First-principles data

r2SCAN+rVV10 gives tetragonal (P42/nmc) ZrO2 with Mg on 3.12% of the cation sites and compensating vacancies on 1.56% of the O sites (clamped to the polar phase's (111) plane at +3% biaxial strain, in its own lowest orientation, one quasi-random Zr31MgO63 cell) (remark: the tetragonal cell is distorted, and is tetragonal only on average) a mean Bader charge of Mg of 1.76 e, a mean Bader charge of Zr of 2.69 e and a mean Bader charge of O of -1.35 e.
r2SCAN+rVV10 gives magnesium-doped HfO2 in the polar Pca2_1 phase, Mg on 3.12% of cation sites with compensating V_O on 1.56% of O sites (film orientation (111), -2% biaxial strain, Hf31MgO63 simulation cell, one quasi-random structure) a mean Bader charge of Mg of 1.77 e, a mean Bader charge of Hf of 2.72 e and a mean Bader charge of O of -1.37 e.